DFT results

According to r2SCAN molecular dynamics, the recoil ejection of OH from the surface of hydroxylated monoclinic HfO2(-111), with 2.3 terminal OH and 2.3 bridging OH per nm² (COM kick to OH along the outward normal, E_recoil = 6.542 eV, 1 O-Hf bond to slab, group's O at depth 0.57 Å from topmost atom, A_cell = 1.31 nm², T = 0 K, one run) has a force pulling the OH back (at 67.34 fs) of 0.32 eV/Å.